DFT results

1. TaW5 (110) surface (C2/m), 6.0 Å thick film: PET-OMat-S (machine-learned potential) γ_surf 3.50 J m-2
2. Pt2PdCu3 (P4/mmm), (110) surface, 5.8 Å film: r2SCAN γ_surf 1.92 J m-2